| crystal | case | method | remark | isotropic ²⁷Al hyperfine coupling a [MHz] | axial ²⁷Al hyperfine coupling b (A∥ = a + 2b) [MHz] |
|---|---|---|---|---|---|
| corundum (Al2O3) | Ag interstitial, charge +2, spin 1/2, about Ci symmetry, nucleus: Al with 6 O at 1.79 to 2.10 Å, 2.3 Å from the atom with the most spin, mean of 2 alike | PBEsol on HSE06 geometries | the isotropic part lacks core polarization | -7.30 | -0.40 |
| AlN | complex of a Be atom occupying an Al lattice site and a Ti atom occupying an Al lattice site, charge +1, spin 1/2, about Cs symmetry, nucleus: Al with 4 N at 1.89 to 1.90 Å, 2.84 Å from the atom with the most spin | DFT-HSE06 | the isotropic part lacks core polarization | 6.75 | 0.41 |